First-principles data

PbCaTi$_2$O$_6$ in P4/mmm, at 4.5 GPa; HSEsol; computed smallest direct gap 3.412 eV
defect chalcopyrite cadmium selenogallate; PBE; single-crystal elastic constant C33 47.61 GPa; single-crystal elastic constant C44 26.56 GPa; VRH Poisson's ratio 0.255; polycrystalline P-wave velocity 3.367 km/s; isotropic aggregate V$_S$ 1.931 km/s; θ$_D$^el 212.8 K